Task: estimate the PBEsol result for SrSbAsO6 (space group P-31m, No. 162).
Answer: formation energy -1.92 eV per atom